We ran r2SCAN on Ti₅Zn₄Al [P4/mmm] and found that its DOS near EF (about ±0.4 eV) is 0.531 states/eV per atom, its spin polarization near the Fermi level is 8.07 % and its maximum atom-resolved spin moment is 0.865 Bohr magnetons.
We ran r2SCAN+SOC on Pt3Cu8 [C2/m] and found that its DOS near EF (about ±0.4 eV) is 0.372 states/eV per atom.
When a neutral Co vacancy (8-fold site) in CrCo4Ga3 [P4/mmm] (32-atom cell) is calculated with TM, the DOS near EF (about ±0.4 eV) is 0.582 states/eV per atom, the spin polarization near the Fermi level is 46.37 %, the total magnetization of the cell is 15.15 Bohr magnetons and the maximum atom-resolved spin moment is 1.603 Bohr magnetons.
When NbRhP [Pnma] is calculated with BEEF-vdW, the DOS near EF (about ±0.4 eV) is 0.654 states/eV per atom.